First-principles data

Calculations on the reaction Y(MeCp)3 → C18H20Y* + H* (by C-H scission, on the surface's metal atoms; Y(MeCp)3 = tris(methylcyclopentadienyl)yttrium) on pristine (100) surface of TiN (1.16 nm² cell) with RPBE//r2SCAN+rVV10 (remark: r2SCAN+rVV10 missed its lab check on barriers) yield an activation barrier from the adsorbed state of 1.61 eV and a TS energy relative to separated reactants of 2.14 eV.